At the CHGNet 0.3.0 (machine-learned potential) level, orthorhombic Sn$_2$MoWO$_8$ (space group Imm2, orthorhombic) (superlattice, 1/1 stacking) shows an incompressibility of 147 GPa. At the DFT (PBEsol) level, Sr3MgSe4 (space group P4/mmm) shows an incompressibility of 48 GPa. According to MACE-MPA-0 (machine-learned potential), orthorhombic MoCr$_5$AlGa (space group Pmm2, orthorhombic) (superlattice, 1/1 stacking) has an incompressibility of 180 GPa. According to AFQMC, cubic InBr (space group Fm$\bar{3}$m, cubic) has an incompressibility of 18 GPa. According to SevenNet-l3i5 (machine-learned potential), orthorhombic LiBaCaCuO$_4$ (space group Pmmm, orthorhombic) (superlattice, 1/1 stacking) has an incompressibility of 81 GPa. According to PET-MAD-S 1.6+D3(BJ) (machine-learned potential), Ca2CdZnSe2S2 (space group Pm) (2 + 2 superlattice) has an incompressibility of 47 GPa. At the PET-OMat-S+D3(BJ) (machine-learned potential) level, Fe4Ti2SiGe (space group P4/mmm) (1 + 1 superlattice) shows an incompressibility of 235 GPa. At the PET-OMat-S (machine-learned potential) level, ZrMoMgC (space group P63mc) shows an incompressibility of 95 GPa. According to PET-OMat-S (machine-learned potential), LiCuAl2Se2S2 (space group C2) (1 + 1 superlattice) has an incompressibility of 56 GPa. At the PET-OMat-S (machine-learned potential) level, orthorhombic Ba$_2$Sr$_2$Hg$_3$Ga (space group Pmm2, orthorhombic) (superlattice, 1/1 stacking) shows an incompressibility of 22 GPa. According to r2SCAN meta-GGA, trigonal Rh$_2$Ag (space group P$\bar{3}$m1, trigonal) has an incompressibility of 195 GPa. According to SevenNet-0 (machine-learned potential), tetragonal Ta$_2$V$_2$GeSi (space group P4mm, tetragonal) has an incompressibility of 178 GPa.